Simulation summary

compound  symmetry  functional  shear modulus [GPa]  E-modulus [GPa]
orthorhombic Co2(TeO3)F2  Pnma  r²SCAN+U  44  111